ZrPb3S8, sheet / HSE / electron affinity 6.5 eV
rock-salt ZrN, uniaxially strained by +2.25% along [001] / GGA-PBEsol (remark: without LO-TO splitting) / highest zone-center phonon 508 cm-1
tetragonal RbFeF4 (P4/mmm, #123), +3% (001) biaxial strain / r²SCAN / lattice constant a 3.999 Å / lattice constant c 6.320 Å / density 3.571 g/cm³ / mean distance to the nearest neighbour 2.117 Å / shortest distance from Rb to its first shell of neighbours 3.110 Å / longest distance from Rb to its first shell of neighbours 3.110 Å
orthorhombic Ba2ScNbO6 (Pmm2, #25), +2.4% (010) biaxial strain / r²SCAN / energy relative to the unstrained cell 12.17 meV/atom / mean in-plane stress, positive in tension 5.693 GPa